First-principles data

According to GLLB-SC, Ca1 Se3 Sr2 (space group Cmcm, No. 63) has a calculated minimum vertical band gap of 3.855 eV.

According to PBEsol, Mg2OsGa3 (space group R-3m) has a C33 of 266.4 GPa, a C44 of 80.50 GPa, a maximum phonon frequency at Γ (simulation cell) of 313.1 cm-1, a VRH Poisson's ratio of 0.255, a polycrystalline longitudinal elastic wave velocity vl of 5.102 km/s and a polycrystalline transverse sound velocity of 2.925 km/s.

According to PBEsol, Ge3 Mg2 S6 Zn1 (space group P2/m, No. 10) (at the lattice parameters of Mg2Cd3ZnS6) has a calculated band gap of 0.00 eV.

At the HSE06 level, Ca1 K2 O7 Ta2 (space group I4/mmm, No. 139) shows an E_f of -2.80 eV per atom.

According to PBEsol, ordered Mg0.625Cd0.375 (space group Cmmm, No. 65) has a calculated band gap of 0.00 eV.

According to rMS-RPBEl, CeGa (space group Cmcm) (+2% biaxial strain in the (001) plane) has a net spin moment of 0.57 μB per atom.

According to PET-OMat-S (machine-learned potential), Fe3 In1 (space group Pm-3n, No. 223) has a C11 of 232.0 GPa, a C12 of 52.25 GPa and a C44 of -7.46 GPa.

At the HSE06 level, Cd1 In3 Mg4 (space group P4/mmm, No. 123) shows a DOS within ~0.2 eV of EF of 0.334 states/eV per atom.

When Kr (solid, Fm-3m) is measured, the electron mass is 0.5 m_e (from Wannier series of methyl iodide impurity, impurity absorption spectra). According to HSE06+D3, Kr (space group Fm-3m) has an electron effective mass m* of 0.52 mₑ.

According to LDA, Ge1 Pt1 Si1 Ti1 (space group Pmn21, No. 31) has a calculated band gap of 0.00 eV.

At the PBEsol level, ordered Al1.5Ga0.5Se3 (space group Cm, No. 8) shows a directionally averaged hole effective mass (harmonic mean) of 0.464 mₑ.

At the MACE-MPA-0 (machine-learned potential) level, CrRhPtPd (space group P4mm) shows a bulk modulus of 212 GPa.

At the PBEsol level, RuIrCo (space group P3m1) shows a cell parameter a of 2.665 angstrom, a cell parameter along the c axis of 12.43 angstrom, a calculated density of 15.30 g cm⁻³, an average nearest-neighbor distance of 2.556 angstrom, a smallest first-neighbour distance of ruthenium of 2.524 angstrom and a longest Ru–neighbour distance in the first coordination sphere of 2.670 angstrom.

At the r2SCAN level, Ni2Cu4SnBi7 (space group Pm) shows a DOS within ~0.4 eV of EF of 0.419 states/eV per atom.

According to PBEsol, cubic perovskite CsSnCl3 has a GH of 10.80 GPa, an aggregate Young's modulus Y (VRH) of 28.49 GPa, a C11 of 60.20 GPa, a C12 of 9.40 GPa and a C44 of 5.57 GPa.

According to PET-MAD-S 1.6 (machine-learned potential), F5 Sr1 Y1 (space group C2/c, No. 15) (remark: without LO-TO splitting) has a highest optical phonon frequency at Γ of 470 cm-1.

At the PBEsol level, Li6Cu2In (space group Immm) (on the lattice of Cu2Au6In) shows a DOS within ~0.2 eV of EF of 0.387 states/eV per atom.

According to LDA, Ca1 Cr1 O2 (space group P4/mmm, No. 123) (remark: not the ground state) has a net spin moment of 0.71 μB per atom.

In the lab, ZnS (P63mc) shows a band gap of 3.84 eV (6H). According to HSE06@PBE, 6H-ZnS (space group P63mc) has a calculated band gap of 3.43 eV.

At the HSE06 level, Ba2 Ge1 Se4 (space group P21/m, No. 11) (ε_biax = +3% in the (100) plane, all other strains zero) shows a calculated minimum vertical band gap of 2.523 eV.

At the optB88-vdW level, Li2 Mo1 Na2 O4 (space group C2/m, No. 12) shows a DOS within ~0.2 eV of EF of 0.361 states/eV per atom, a near-EF spin polarization of 97.93 % and a maximum local spin moment of 1.551 μB.

According to r2SCAN, BaCuSn3 (space group I4mm) (on the lattice of BaPdSn3) has a DOS within ~0.2 eV of EF of 0.237 states/eV per atom.

According to HSE06, Cs1 Ga1 Se2 (space group Immm, No. 71) (under an applied pressure of 8 GPa) has a volume of 26.3 Å³/atom.

According to mBEEF, B2 Fe2 Hf1 (space group I4/mmm, No. 139) has a volume of 10.2 Å³/atom.